r²SCAN gives rhombohedral PdPtAg2 in R3m an unscreened Drude plasma frequency ħω_p of 6.61 eV, a lowest bare plasma energy over all polarisations of 5.40 eV, a −ε′/ε″ (633 nm) of 0.51, a solar absorptance at zero transmittance of 33 %, a T_lum (film thickness 10 nm) of 30 % and a hyperbolic bandwidth of 0.00 eV.
r²SCAN predicts that orthorhombic CsPtWO6 in Imma has a volume of 15 Å3/atom.
r2SCAN+rVV10 gives orthorhombic BaRhSb2 in Cmcm a ΔHf of -0.9 eV atom⁻¹.
r²SCAN gives henmilite Ca2Cu[B(OH)4]2(OH)4 in P-1 a B0 of 46 GPa.
r²SCAN predicts that Rh4InSb3 in Pm has a B0 of 140 GPa.
r²SCAN predicts that Ta2PtC in R-3m has a Ta 5d orbital occupancy per atom of 3.8, a barycentre of the filled part of the Ta 5d band referenced to the Fermi energy of -3.80 eV, a Pt 5d orbital occupancy per atom of 8.9, a barycentre of the filled part of the Pt 5d band referenced to the Fermi energy of -3.75 eV, a C 2p orbital occupancy per atom of 3.3 and a barycentre of the filled part of the C 2p band referenced to the Fermi energy of -5.32 eV.
r²SCAN gives tetragonal NdIr2Ge2 in P4/nmm an ε″ (interband, 3 eV) of 11 and an ε″ (interband, 5 eV) of 8.8.
r²SCAN gives hexagonal UCoSn in P-62m a U 6d orbital occupancy per atom of 2.9, a barycentre of the filled part of the U 6d band referenced to the Fermi energy of -2.69 eV, a U 5f orbital occupancy per atom of 2.9, a barycentre of the filled part of the U 5f band referenced to the Fermi energy of -0.78 eV, a Co 3d orbital occupancy per atom of 7.9 and a barycentre of the filled part of the Co 3d band referenced to the Fermi energy of -1.88 eV.